DFT results

At the r2SCAN level, monoclinic TiBe$_2$O$_4$ (C2/c, #15) shows a net spin moment of 0.0 Bohr magnetons per atom. According to r2SCAN+rVV10, monoclinic HfFe$_2$Se$_4$ (C2/m, #12) has a net spin moment of 0.0 Bohr magnetons per atom. At the r2SCAN+DMFT at 600 K with a fixed double counting level, tetragonal Al$_5$MnNb$_2$ (P$\bar{4}$m2, #115) (double counting: fixed, bands: r2scan, kelvin: 600) shows a share of the density of states projected onto magnetic ions at the poorer gap edge in dynamical mean-field theory (0 if there is no gap or a wide band sets it) of 0.00 %. At the r2SCAN+U level, MgCoB2O5 (P-1) shows a crystal density of 3.55 g/cm³.